Calculated properties

Compound, Space group, Functional, Remark, ΔH_mix relative to GaN (F-43m) and FeN (F-43m) [meV/atom]
FeGaN₂, P-4m2, RPA@r2SCAN, doubtful: the cell and its end members may not have kept one structure, 322.4